Computed values

Within SOGGA, NiPtAgCuAl4 [#25] is found to have an average volume per atom of 13.9 Å³ per atom.
In2AlPAs2 [#6] was studied in r2SCAN-L, where its calculated minimum direct band gap equals 0.745 eV.
Within MACE-MPA-0 (machine-learned potential), Rb2CuNiCl6 [#164] (under biaxial strain of +2% in the (0001) plane) is found to have an average volume per atom of 27.2 Å³ per atom.
Mg2In3MnS8 [R-3m] (at 1.5 GPa) was studied in HLE17, where its magnetic moment equals 0.29 μB per atom.
Ta3Pd [#65] (external pressure of 8 GPa) was studied in PBEsol, where its average volume per atom equals 16.2 Å³ per atom.
Within r²SCAN, AgIn3P2Se2 [#115] is found to have a conduction-band effective mass of 0.06 m_0.
L21 Ni2CuSn ([001] axis strained uniaxially by +1.5%) was studied in LAK, where its electronic DOS in a window of about ±0.2 eV centered on the Fermi energy equals 0.562 states/eV per atom, its mean carrier speed at the Fermi energy equals 6.063 10⁵ m/s, its E_strained − E_unstrained equals 0.139 meV atom⁻¹ and its uniaxial tensile stress (negative in compression) equals 0.008 GPa.
PdGe [#63] was studied in PBEsol, where its electronic DOS in a window of about ±0.2 eV centered on the Fermi energy equals 0.504 states/eV per atom, its G_Hill equals 29.59 GPa, its polycrystalline Young's modulus (Hill) equals 83.07 GPa, its single-crystal elastic constant C11 equals 156.0 GPa, its single-crystal elastic constant C12 equals 137.1 GPa and its single-crystal elastic constant C13 equals 123.2 GPa.
Within LDA, CaTe2O5 [#15] is found to have an orientationally averaged effective hole mass (harmonic average) of 2.002 m_0.
Within HSE06, MgSnS2 [#129] (fixed MgSnSe2 cell) is found to have a power reflection coefficient at 589 nm of 35.34 %, a refractive index at 589 nm of 3.759, a refractive index at 193 nm of 1.902 and an extinction coefficient at 193 nm of 1.689.
Co3CuNi4 [#123] was studied in MACE-MPA-0 (machine-learned potential), where its average volume per atom equals 11.1 Å³ per atom.
Within rVV10, C4H12Br6O4Ta2 [#2] ((001) biaxial strain, ε∥ = -4.5%, ε⊥ = 0) is found to have an orientationally averaged effective hole mass (harmonic average) of 2.198 m_0, an E_strained − E_unstrained of 8.148 meV atom⁻¹ and a mean in-plane normal stress in the tension-positive convention of -2.367 GPa.
KAgH3 [#139] was studied in vdW-DF2 (remark: without LO-TO splitting), where its maximum zone-center phonon frequency (no LO-TO splitting) equals 1475 1/cm.
Within GFN1-xTB (tight binding), ordered Si0.5Ge0.4Sn0.1 [#44] is found to have an average volume per atom of 23.7 Å³ per atom.
Co5PdGe3 [#38] was studied in HSE06 (remark: doubtful), where its heat of formation equals -0.18 eV per atom.
Within HSEsol, YLu5Ru4Ni2 [#139] is found to have a calculated E_gap of 0.00 eV.
Within PBEsol, Ga2AsTe [#194] is found to have a lowest optical phonon frequency at Γ (imaginary shown as negative) of 44.49 1/cm.
TaCo [#221] (under biaxial strain of -3% in the (001) plane) was studied in PBEsol (remark: not the ground state), where its magnetic moment equals 0.45 μB per atom.
Within PET-OMat-S (machine-learned potential), MgZrPdZn [#216] is found to have an average volume per atom of 17.6 Å³ per atom.
PdRh3Ni4As2P2 [#25] was studied in r²SCAN, where its crystallographic density Dx equals 9.401 g/cm3 and its mean distance to the closest neighbouring atom equals 2.288 Å.
Within rev-vdW-DF2, WMo2Se4Te2 [#156] ([11-20] axis strained uniaxially by +1.2%) is found to have an orientationally averaged effective hole mass (harmonic average) of 0.729 m_0, an E_strained − E_unstrained of 1.407 meV atom⁻¹ and a uniaxial tensile stress (negative in compression) of 1.707 GPa.
Hf2ZrSiC4 [P3m1] (P3m1 order with 30% unlike pairs) was studied in GW (G0W0@HSE06), where its calculated E_gap equals 1.78 eV.
RbCrS2 [C2/c] (on the lattice of RbCrSe2) was studied in HSE06 (remark: doubtful: it relaxed to a cell whose proportions differ from the given one's by over 8%), where its maximum spin magnetic moment on a single atom equals 2.906 μB.
Ag2SnSbSe4 [#10] (under biaxial strain of -3.6% in the (001) plane) was studied in r²SCAN, where its maximum first-shell bond length around selenium equals 2.875 Å and its out-of-plane strain normal to (001) equals 3.974 %.